{"compound": "am-SiO2 with a surface F concentration of 4.1 at./nm²", "system": "O atom (in C4H12HfO4; bonded to C and Hf, and to Si of the surface) of reacted Hf(OMe)4 (split into C3H9HfO3 (on O) and CH3O (on Si)), coverage 0.69 per nm²", "method": "r2SCAN ΔSCF on r2SCAN+rVV10 geometries", "remark": "its lab check passed, but had no case like this; one small patch, and a learned potential made the glass; the surface is metastable, as it has a lower form; other products may be lower", "O 1s XPS peak position on a binding-energy scale zeroed at the adsorbate-free surface's vacuum level and calibrated with one measured line [eV]": 538.87, "O 1s relative binding energy (substrate line set to zero) [eV]": 0.07, "O 1s core-level shift excluding final-state screening, relative to the same line of the substrate [eV]": 0.36, "final-state contribution to the O 1s core-level shift relative to the substrate peak [eV]": -0.29}
{"compound": "hydroxyl-covered monoclinic HfO2(-111) with OH densities of 2.3 nm⁻² (terminal) and 2.3 nm⁻² (bridging)", "system": "O atom (in C12H27HfO3; bonded to C and Hf) of the adsorbed product of the step O-H* + Hf(OtBu)4 → O-Hf(OtBu)3* + tBuOH, coverage 0.76 per nm²", "method": "r2SCAN ΔSCF on r2SCAN+rVV10 geometries", "remark": "its lab check passed, but had no case like this; the product may have lower forms", "O 1s XPS peak position on a binding-energy scale zeroed at the adsorbate-free surface's vacuum level and calibrated with one measured line [eV]": 536.17, "O 1s relative binding energy (substrate line set to zero) [eV]": 0.97, "O 1s core-level shift excluding final-state screening, relative to the same line of the substrate [eV]": 0.32, "final-state contribution to the O 1s core-level shift relative to the substrate peak [eV]": 0.65}
{"compound": "non-crystalline Al2O3 carrying 7.2 OH per nm² of surface", "system": "surface O atom (bonded to H and 2 Al; accepting an H bond from O, donating an H bond to Cl; 2.5 Å below the adsorbate-free surface's top heavy atom) beside intact adsorbed TaCl5, coverage 0.90 per nm²", "method": "PBEsol ΔSCF on r2SCAN+rVV10 geometries", "remark": "its lab check passed, but had no case like this; one small patch, and a learned potential made the glass; the surface is metastable, as it has a lower form; a bond of the surface opens", "O 1s XPS peak position on a binding-energy scale zeroed at the adsorbate-free surface's vacuum level and calibrated with one measured line [eV]": 537.90, "O 1s relative binding energy (substrate line set to zero) [eV]": 1.86}